Simulation summary

[PBE0] BaCuCrS₃ (barium copper chromium sulfide) (P2₁/m): calculated bandgap = 2.01 eV
[rev-vdW-DF2] 2H-SnS2 (P-3m1), As substituting for S, 1 in 18: substitution energy = 1.95 eV
[SCAN+rVV10] CuNb₂Se₆ (copper niobium selenide) (C2/m): electronic density of states near the Fermi level (within about 0.2 eV) = 0.370 states/eV per atom
[r2SCAN+rVV10] Nb₃Si₂ (niobium silicide) (P4/mbm): electronic density of states near the Fermi level (within about 0.4 eV) = 0.541 states/eV per atom